According to DFT (r2SCAN), Ti2CSn MAX phase (space group P63/mmc) has a density of 6.301 g cm⁻³, a mean nearest-neighbour distance of 2.344 Å, a unit-cell parameter a of 3.169 Å, a lattice parameter c of 13.72 Å and an average of the 12 shortest interatomic distances from the Sn site of 3.061 Å. When Ti2CSn (P63/mmc) is measured, the density is 6.36 g/cm³ and a = 3.163, c = 13.679 Å (211 MAX phase).

According to DFT (r2SCAN), monoclinic K2Al2Se3S (space group Pm, #6) has a median energy of optical excitations of 7.025 eV.

According to RPA@r2SCAN, tetragonal AuSnBi (space group I4mm, #107) has a ΔEf of 0.04 eV atom⁻¹.

At the SG4 level, cubic TiMn4Al (space group F-43m, #216) shows a volume per atom of 12.0 Å^3/atom.

At the DFT (r2SCAN) level, monoclinic Ga2Se3S2 (space group Cm, #8) shows a ΔEf of -0.48 eV atom⁻¹.

At the AM05 level, orthorhombic CrAu5 (space group Cmmm, #65) (uniaxial strain ε = -3.6% along [010]) shows a magnetic moment per atom of 0.69 Bohr magnetons per atom.

At the r2SCAN+D3(BJ) level, orthorhombic In2Al3As3Sb2 (space group Imm2, #44) shows a conduction-band effective mass of 0.09 m0.

At the r2SCAN+D4 level, monoclinic C5H5ClIN (space group P21/m, #11) (uniaxial strain ε = -0.75% along [001]) (remark: doubtful) shows a conduction-band effective mass of 2.83 m0.